{"formula": "rhombohedral S₂Sb₂Te", "sg": "R3m, No. 160", "xc": "rev-vdW-DF2", "remark": "without LO-TO splitting", "ω_max(Γ) [1/cm]": 242}
{"formula": "orthorhombic As₃In₄N", "sg": "Pmm2, No. 25", "case": "constrained to the In₄NP₃ lattice", "xc": "r²SCAN", "remark": "without LO-TO splitting", "ω_max(Γ) [1/cm]": 520}